Formula	Space group	Case	Theory	Remark	¹⁷⁷Hf A-tensor eigenvalue of smallest magnitude [MHz]	Intermediate-magnitude principal value of the ¹⁷⁷Hf hyperfine tensor [MHz]	Principal component of A(¹⁷⁷Hf) with the largest absolute value [MHz]
baddeleyite-type HfO2	-	carbon at the oxygen position neighboring silicon at the hafnium position, charge -1, spin 1/2, on the O site with 4 Hf at a mean 2.20 Å, about C1 symmetry, nucleus: Hf with 6 O at 2.05 to 2.30 Å and 1 C at 2.51 Å, 2.51 Å from the atom with the most spin	HSE	this charge is never the stable one; the isotropic part lacks core polarization	18.9	19.1	27.3
HfZrO4	Pc	Ga on Hf's site next to interstitial H, polar orthorhombic phase, Hf and Zr in alternate (001) planes, charge +1, spin 1/2, about C1 symmetry, nucleus: Hf with 7 O at 2.09 to 2.29 Å, 3.49 Å from the atom with the most spin	HSE	a lower, rearranged state exists; the isotropic part lacks core polarization	-11.2	-11.7	-12.5
quartz (SiO2)	P3_221	hafnium at the silicon position neighboring sulfur at the oxygen position, charge +1, spin 1/2, about C1 symmetry, nucleus: Hf with 5 O at 1.89 to 2.54 Å and 1 S at 2.74 Å, part of the defect, 2.74 Å from the atom with the most spin	HSE	the isotropic part lacks core polarization	-15.8	-15.8	-17.0